DFT results

DFT (r2SCAN) predicts that Ag2ZnGeSSe3 (#8) has a computed band gap of 0.35 eV. DFT (PBEsol) gives Pb3Hg3S2Se4 (#164) a volume of 24.6 Å³ per atom. DFT (r2SCAN) predicts that CoSnBr6 (R-3) has a bulk modulus of 28 GPa. DFT (PBEsol) gives Mg4Au8Al3Si (#221) a formation energy of -0.43 eV per atom. PET-MAD-S 1.6 (machine-learned potential) predicts that Y3Hg2Al7 (#166) has a shear modulus (Hill average) of 32.55 GPa, a Young's modulus (Hill average) of 86.02 GPa, an elastic constant C11 of 130.8 GPa, an elastic constant C12 of 50.36 GPa, an elastic constant C13 of 56.37 GPa and an elastic constant C33 of 135.3 GPa. vdW-DF-cx predicts that C24H28N2O4 (#15) (at 1 GPa) has a hole mass (harmonic mean over directions) of 3.398 m_e. OFR2 predicts that SrLaVO4 (I4mm) has a magnetic moment of 0.29 μB per atom. DFT (r2SCAN) gives Cs2YScO4 (#164) a hole mass (harmonic mean over directions) of 1.325 m_e, a shear modulus (Hill average) of 47.74 GPa, a Young's modulus (Hill average) of 122.3 GPa, an elastic constant C11 of 199.3 GPa and an elastic constant C12 of 67.45 GPa. HSEsol gives Pd3Fe7 (C2/m) (no spin) a computed band gap of 0.00 eV. vdW-DF-cx predicts that Hf4WS4Se6 (#156) has a computed band gap of 0.00 eV. DFT (PBEsol) predicts that CrNi3 (#47) (+1.5% biaxial strain in the (001) plane) (remark: doubtful: the cells may be in different spin or electronic states, so their differences needn't come from the stated change) has a density of states within about 0.2 eV of the Fermi level of 1.309 states/eV per atom. rVV10 predicts that C4H21NO6 (#11) (at 1 GPa) has a lowest optical phonon at the zone centre (negative if imaginary) of 44.44 cm⁻¹. DD-r²SCANH gives GeIBr2 (#12) (at 2 GPa) a computed smallest direct gap of 4.034 eV. DFT (PBEsol) gives MoCoPt2 (#123) a magnetic moment of 0.32 μB per atom. HSE06+D3 predicts that NbS3-I (P-1) (+1.5% shear strain between [100] and [010]) has a computed smallest direct gap of 1.484 eV, an energy relative to the unstrained cell of 0.482 meV/atom and a shear stress of 0.542 GPa. Experimentally, unstrained NbS3 (type II, P21/m) has a band gap of 0.38 eV (Peierls (CDW) gap 2Δ, below the Peierls transition, resistivity). DFT (PBEsol) predicts that CdCo7O8 (#156) (remark: not the ground state) has a volume of 11.4 Å³ per atom. hybrid DFT (HSE06) predicts that orthorhombic perovskite calcium zirconate (at 4 GPa) has a longest distance from O to its first shell of neighbours of 2.427 Å and a change in volume of -2.295 %. hybrid DFT (HSE06) gives PuGe3 (#221) (remark: not the ground state) a spin polarisation near the Fermi level of 22.18 % and a largest spin moment on one atom of 4.792 μB. hybrid DFT (HSE06) gives CoI3 (#12) (-1.6% uniaxial strain along [010]) a computed band gap of 1.52 eV. DFT (r2SCAN) gives Cs3SbF6 (#146) (on the lattice of Rb3SbF6) an electron effective mass of 1.22 electron masses. hybrid DFT (HSE06) gives NaLiV2S4 (#164) (on the lattice of NaLiTa2S4) a mean distance to the nearest neighbour of 2.495 Å and a mean distance from the V site to its 6 nearest neighbours of 2.409 Å. MACE-MPA-0 (machine-learned potential) predicts that Ti3NbO8 (#65) has a shear modulus (Hill average) of 62.20 GPa, a Young's modulus (Hill average) of 170.8 GPa, a Poisson's ratio (Hill average) of 0.373, a longitudinal speed of sound in a polycrystal of 7.756 km/s, a transverse speed of sound in a polycrystal of 3.487 km/s and an elastic Debye temperature of 546.0 K. DFT (r2SCAN) predicts that Pb3SnHgTe5 (#160) (remark: doubtful: the gap is so narrow that the bands may be crossed or inverted) has a computed smallest direct gap of 0.524 eV. GW (G0W0@HSE06) gives Y3AlTe6 (R-3) a computed band gap of 1.39 eV. DFT-LDA predicts that Cs2RuF6 (#225) (remark: doubtful: it includes the strain energy of another functional's geometry) has a formation energy of -2.63 eV per atom. M11-L predicts that HgAsSb (#129) has a density of states within about 0.2 eV of the Fermi level of 0.437 states/eV per atom. DFT-LDA predicts that Hf4CoGa3 (#25) has a computed band gap of 0.00 eV. TASK predicts that RbKNaSb (#187) has a hole mass (harmonic mean over directions) of 1.109 m_e. PET-OMat-S (machine-learned potential) predicts that Ni8Bi2P (#71) has a formation energy of -0.05 eV per atom. PET-MAD-S 1.6 (machine-learned potential) predicts that Y6Sb5S (C2/m) (remark: without LO-TO splitting) has a highest zone-center phonon of 192 cm⁻¹. DFT (PBEsol) gives Mn2Rh5Cu (#139) (remark: not the ground state) a density of 10.96 g/cm³, a mean distance to the nearest neighbour of 2.633 Å, a lattice constant a of 5.314 Å, a lattice constant c of 7.380 Å and a mean distance from the Mn site to its 12 nearest neighbours of 2.641 Å. r²SCAN+rVV10 gives ScFeO3 (P4mm) an onset of strong absorption (10 per μm) of 2.600 eV, a reflectance at 589 nm of 19.81 %, a refractive index at 589 nm of 2.604, an extinction coefficient at 589 nm of 0.023, a refractive index at 193 nm of 2.038 and an extinction coefficient at 193 nm of 1.563.